Calculated properties

compound, symmetry, functional, lowest optical phonon frequency at Γ (imaginary shown as negative) [cm-1]
VPt₂Ag, P4/mmm, DFT (r2SCAN), 82.09